Computed values

Task: estimate the DFT-r2SCAN result for Co₂GeSi(001) in #4 (slab thickness = 13.7 Å) (remark: doubtful: it includes the strain energy of another functional's geometry).
Answer: specific surface energy 2.0 J m-2

Q: What does PBE+D3(BJ) give for a neutral vacancy on the Se sublattice (site 1 of 2) in ε-indium monoselenide in #187 (32-atom supercell)?
A: The mean outward displacement of first-shell atoms from the defect site is -0.277 angstrom and the largest displacement of a host atom is 0.280 angstrom.

Task: estimate the PBE+D3(BJ) result for Ga₂AlAs₃(100) in #44 (slab thickness = 4.0 Å) (remark: doubtful: it includes the strain energy of another functional's geometry).
Answer: specific surface energy 0.7 J m-2

Q: What does DFT-PBE give for zinc blende tin carbide(110) (H-terminated 7.1 Å slab)?
A: The EA is 2.3 eV.

Task: estimate the DFT-PBE result for AuCrO₂(11-20) in #166 (slab thickness = 6.1 Å).
Answer: ⟨dNN⟩ 1.963 angstrom, z_max − z_min of the slab's atomic positions 4.456 angstrom and smallest interatomic separation 1.890 angstrom

Task: estimate the DFT-PBEsol result for CaF2-type cobalt disilicide(111) (slab thickness = 12.3 Å).
Answer: near-Fermi-level density of states (DOS, window half-width ≈ 0.2 eV) 0.519 states/eV per atom

Q: What does HSE06@PBE give for a 2D slab of HfSSe in #156 (layer count 2)?
A: The calculated band gap is 1.5 eV.

Task: estimate the PET-OMat-S+D3(BJ) (machine-learned potential) result for a neutral S antisite on the Sn site (next to 4 S and 2 Se) in a sheet of Sn₂SeS₃ (vs. pure elements, 36 atoms/cell).
Answer: formation energy E_f 2.5 eV

Q: What does DFT-PBE give for the (110) surface of PdBiSb in P-1 (9.4 Å film)?
A: The calculated band gap is 0.0 eV.

Q: What does HSE06@PBE give for a sheet of SnPtS4 in C2/m (2 layers)?
A: The ionization potential is 6.7 eV.

Task: estimate the DFT-PBEsol result for In₂AlGaSb₄ in #121.
Answer: VRH shear modulus G 24.11 GPa, E_VRH 61.61 GPa, ω_max(Γ) of the simulation cell 290.4 cm-1, ΔE_mix vs. P-4m2 InAlSb₂ and P-4m2 InGaSb₂ 1.562 meV per atom, Hill-averaged Poisson ratio 0.278 and empirically estimated Vickers hardness 3.640 GPa

Q: What does DFT-PBEsol give for orthorhombic calcium bromide(001) (slab thickness = 4.3 Å)?
A: The EA is 2.6 eV.

Task: estimate the MACE-MPA-0 (machine-learned potential) result for Cl substituting for Te (3-fold site) in SnGe₂SeTe₂ in #156 (1-in-8 replacement).
Answer: substitution energy E_sub -0.5 eV

Q: What does DFT-PBEsol give for CoCuAl₂(110) in #123 (slab thickness = 4.0 Å) (remark: doubtful)?
A: The spin polarization near the Fermi level is -42.44 %.

Task: estimate the DFT-PBE result for PtPdNi₂ in #47.
Answer: magnetic moment per atom 0.5 Bohr magnetons per atom

Task: estimate the PBEsol+D3 result for BaSrCl₄ in #123.
Answer: cell volume per atom 29 Å3/atom

Q: What does DFT-PBEsol give for a neutral Pb antisite on the Te site (next to 5 Pb and 1 Sn) in SnPbTe₂ in #129 (32-atom supercell)?
A: The mean outward displacement of first-shell atoms from the defect site is -0.031 angstrom and the largest displacement of a host atom is 0.092 angstrom.

In experiments on CdTe (β, F-43m), the formation enthalpy is -100 kJ/mol.
Q: What does DFT (LDA) give for wurtzite cadmium telluride (remark: doubtful: it includes the strain energy of another functional's geometry)?
A: The heat of formation is -0.3 eV per atom.

In experiments on bulk InGaZnO4 (phase not stated), the band gap is 3.4 eV.
Q: What does DFT-PBEsol give for the (11-20) surface of InGaZnO4 in R3m (6.6 Å film)?
A: The calculated band gap is 1.6 eV.

Q: What does SevenNet-l3i5 (machine-learned potential) give for Cd2SiO4 in Fd-3m?
A: The heat of formation is -1.7 eV per atom.

Q: What does PBE+D3(BJ) give for a neutral C antisite on the B site in BC₂As in #25 (+1% biaxial strain in the (100) plane, 32-atom supercell)?
A: The near-Fermi-level density of states (DOS, window half-width ≈ 0.4 eV) is 0.080 states/eV per atom.

Q: What does DFT-PBEsol give for BaAgBi(11-20) in #194 (slab thickness = 4.9 Å)?
A: The ionization potential is 3.7 eV.

Task: estimate the DFT-PBEsol result for Ge substituting for In in InScZnO4 in R3m (1 in 4).
Answer: calculated maximum gap around the Fermi energy 1.472 eV and calculated HOMO-LUMO gap 0.000 eV

Q: What does DFT-PBEsol give for SnSi₃C₄ in #215?
A: The hole effective mass (harmonic mean over directions) is 0.602 m_e, the VRH shear modulus G is 147.7 GPa, the E_VRH is 354.2 GPa, the ω_max(Γ) of the simulation cell is 781.9 cm-1, the ΔE_mix vs. F-43m SiC and F-43m SnC is 87.70 meV per atom and the Hill-averaged Poisson ratio is 0.199.

Task: estimate the MACE-MPA-0+D3(BJ) (machine-learned potential) result for Ba₂Se₃S in #7.
Answer: transverse elastic wave velocity in the polycrystal 1.443 km/s and Debye temperature (elastic) 152.7 K

When Bi2Te3 (R-3m) is measured, the ionisation energy is 5.3 eV (photoemission threshold).
Task: estimate the PBE+D3 result for a 2D slab of Bi₂Te₃ (bismuth telluride) in #166 (layer count 3).
Answer: ionization potential 4.9 eV

Q: What does DFT (LDA) give for CdZnSnO₄ in #51?
A: The cell volume per atom is 12 Å3/atom.

Q: What does DFT-PBEsol give for Nb substituting for Cr in MgCrO4 in Cmcm (25% Nb)?
A: The total magnetic moment per cell is 1 μ_B and the largest on-site spin moment is 0.180 μ_B.

Q: What does DFT (LDA) give for a (110) slab of Au₃CuIn₂ (around 8 Å in thickness)?
A: The near-Fermi-level density of states (DOS, window half-width ≈ 0.2 eV) is 0.405 states/eV per atom.

Q: What does PET-OMat-S (machine-learned potential) give for PbGeCSi(11-20) in #156 (slab thickness = 7.6 Å)?
A: The specific surface energy is 0.7 J m-2.

Q: What does vdW-DF-cx give for a 2D slab of In₂SeS in #164 (layer count 4)?
A: The ionization potential is 5.7 eV.

Q: What does DFT-PBEsol give for Si₂CGe(11-20) in #160 (slab thickness = 3.4 Å)?
A: The ionization potential is 4.9 eV.